We ran M05-2X on C13H17Cl2N5O2Pt in P-1 and found that its computed band gap is 5.82 eV.
We ran r2SCAN on CsRbNa2SeS in Amm2 and found that its computed band gap is 2.75 eV.
We ran LDA on ZrV2N in Cmmm and found that its computed band gap is 0.00 eV.
We ran HSE06 on WCrPd6 in Pmm2 and found that its computed band gap is 0.00 eV.
We ran vdW-DF on Mg5TeSe4 in Immm (+2% biaxial strain parallel to (100), zero out-of-plane strain) and found that its computed band gap is 0.95 eV.
We ran HSE06 on Na5AgAs2S8 in Pm (under uniaxial strain of +0.75% in the [010] direction) and found that its computed band gap is 2.87 eV.
We ran HSE06 on perovskite SrBiO3 (+3% biaxial strain parallel to (010), zero out-of-plane strain) and found that its computed band gap is 1.13 eV.
When MoPtGa in Cmmm (under uniaxial strain of -1% in the [100] direction) is calculated with HSE06 (remark: doubtful: it relaxed to a cell whose proportions differ from the given one's by over 8%), the computed band gap is 0.00 eV.